{"compound": "WAl3", "space_group": "#12", "method": "r2SCAN+D3(BJ)-ATM+SOC", "DOS within ~0.4 eV of E_F [states/eV per atom]": 0.162}
{"compound": "CaAg2Sn", "space_group": "Pmmn", "system": "Sr substituting for Ca, 1 in 8", "method": "N12", "remark": "doubtful: it includes the strain energy of another functional's geometry", "energy of substitution [eV]": 0.40}
{"compound": "K2PbSSe", "space_group": "P-1", "system": "neutral S vacancy, 30-atom cell", "method": "HSE12s", "calculated max. energy gap near E_F [eV]": 1.001, "calculated E_gap (HOMO-LUMO) [eV]": 1.001}
{"compound": "ZrNbV4", "space_group": "#216", "system": "Ti-for-Zr substitution (Ti_Zr), 1 out of 4", "method": "LDA", "remark": "doubtful: it includes the strain energy of another functional's geometry", "energy of substitution [eV]": -0.03}
{"compound": "Ba10Bi4O3", "space_group": "I4/mmm", "system": "Si substituting for Bi (9-fold site), 1 in 8", "method": "HSE06", "DOS within ~0.4 eV of E_F [states/eV per atom]": 0.391}
{"compound": "Ti2TaCu6", "space_group": "#191", "method": "r2SCAN", "DOS within ~0.4 eV of E_F [states/eV per atom]": 0.513}
{"compound": "MgY5Sc4(110)", "space_group": "#123", "system": "d_slab = 9.7 Å", "method": "HSE06", "calculated VBM–CBM gap [eV]": 0.00}
{"compound": "RuCuAl3", "space_group": "#107", "method": "r2SCAN", "volume per atom [Å³ per atom]": 13.5}
{"compound": "Ta2PdAl3", "space_group": "#194", "system": "neutral Al monovacancy (VAl), 36-atom supercell, elemental reference states", "method": "r2SCAN+SOC", "remark": "doubtful: it includes the strain energy of another functional's geometry", "defect formation enthalpy ΔH_f [eV]": 3.02}
{"compound": "Sc2Ni3Zn(10-10)", "space_group": "#194", "system": "d_slab = 4.3 Å", "method": "PBEsol", "DOS within ~0.2 eV of E_F [states/eV per atom]": 0.740}
{"compound": "Pd2PtZn2O8", "space_group": "#12", "method": "r2SCAN", "effective mass of electrons [m0]": 1.08}
{"compound": "MnNiP", "space_group": "#189", "system": "Pt-for-Ni substitution (PtNi), 16.7% Pt doping", "method": "r2SCAN+rVV10", "DOS within ~0.4 eV of E_F [states/eV per atom]": 0.547, "spin polarization near the Fermi level [%]": -17.76, "total magnetic moment per cell [μB]": 17.68, "highest spin moment of any atom [μB]": 3.091}
{"compound": "Li3Hg2In3Se8", "space_group": "#81", "method": "SevenNet-0 (machine-learned potential)", "elastic constant C44 [GPa]": 16.64, "Poisson's ratio (Hill)": 0.327, "speed of sound (longitudinal, polycrystalline) [km/s]": 3.010, "S-wave velocity of the polycrystalline material [km/s]": 1.525, "elastic-constant Debye temperature T_D [K]": 167.6}
{"compound": "YNi2Zn3", "space_group": "#191", "method": "r2SCAN+rVV10", "DOS within ~0.4 eV of E_F [states/eV per atom]": 0.564}
{"compound": "KSnFBr2", "space_group": "#11", "method": "LDA", "effective mass of electrons [m0]": 0.52}
{"compound": "MgGa3", "space_group": "Pm-3m", "system": "neutral Ga interstitial, 32-atom cell, Ga-rich", "method": "MACE-MPA-0 (machine-learned potential)", "defect formation enthalpy ΔH_f [eV]": 0.61}
{"compound": "SrEuAu2Zn4Ge2", "space_group": "#38", "method": "PBEsol", "mixing enthalpy with respect to I4mm EuAuZn2Ge and I4mm SrAuZn2Ge [meV atom⁻¹]": 0.794, "Poisson's ratio (Hill)": 0.301, "speed of sound (longitudinal, polycrystalline) [km/s]": 3.797, "S-wave velocity of the polycrystalline material [km/s]": 2.027, "elastic-constant Debye temperature T_D [K]": 250.0}
{"compound": "Sr2Ca3LaTe6", "space_group": "#12", "system": "neutral La on the Sr site (LaSr), 36 atoms per supercell", "method": "WC", "DOS within ~0.4 eV of E_F [states/eV per atom]": 0.331}
{"compound": "Ra2GeO4(001)", "space_group": "#139", "system": "d_slab = 13.3 Å", "method": "r2SCAN+D3(BJ)", "conduction band minimum below the vacuum level [eV]": 0.58}
{"compound": "Li5HF4", "space_group": "#166", "system": "Pd-for-Li substitution (PdLi) (site 2 of 3), 1 out of 20", "method": "r2SCAN+D3(BJ)-ATM", "energy of substitution [eV]": 3.08}
{"compound": "Ti2MoFe(110)", "space_group": "#123", "system": "d_slab = 6.4 Å", "method": "EAM (force field)", "surface energy [J/m2]": 1.76}
{"compound": "PdCu7", "space_group": "#225", "system": "Ni-for-Pd substitution (NiPd), 1 out of 4", "method": "PBEsol", "DOS within ~0.4 eV of E_F [states/eV per atom]": 0.302}
{"compound": "Pb2FeBiO6(010)", "space_group": "#12", "system": "d_slab = 5.7 Å", "method": "LDA", "remark": "not the ground state", "highest spin moment of any atom [μB]": 2.051}
{"compound": "Ge3SiC4", "space_group": "#8", "system": "P-for-C substitution (PC) (site 3 of 3), 1 out of 16", "method": "r2SCAN", "energy of substitution [eV]": 0.12}
{"compound": "Sc4CoCu3", "space_group": "P4/mmm", "system": "Au substituting for Cu (site 1 of 2), 1 in 12", "method": "r2SCAN", "remark": "doubtful", "total magnetic moment per cell [μB]": 2.589}
{"compound": "RuSn8", "space_group": "P-62m", "method": "HSE06", "formation energy [eV/atom]": 0.03}
{"compound": "BaCaPtAl", "space_group": "#160", "system": "Au-for-Pt substitution (AuPt), 25% Au doping", "method": "PBEsol", "DOS within ~0.4 eV of E_F [states/eV per atom]": 0.890}
{"compound": "Al2In2PAsSb2", "space_group": "#38", "method": "WC", "volume per atom [Å³ per atom]": 28.0}
{"compound": "Rh3Pt(100)", "space_group": "#139", "system": "d_slab = 9.5 Å", "method": "r2SCAN+D3(BJ)-ATM", "DOS within ~0.2 eV of E_F [states/eV per atom]": 1.685}
{"compound": "NbSe2", "space_group": "P63/mmc", "method": "r2SCAN+SOC", "DOS within ~0.4 eV of E_F [states/eV per atom]": 0.601}
{"compound": "InAl2", "space_group": "#164", "system": "Ga-for-Al substitution (GaAl), 1 out of 18", "method": "AM05", "DOS within ~0.4 eV of E_F [states/eV per atom]": 0.417}
{"compound": "VMo2", "space_group": "#11", "method": "PET-OMAD-S (machine-learned potential)", "lowest zone-centre optic mode frequency (negative when imaginary) [cm⁻¹]": 129.9}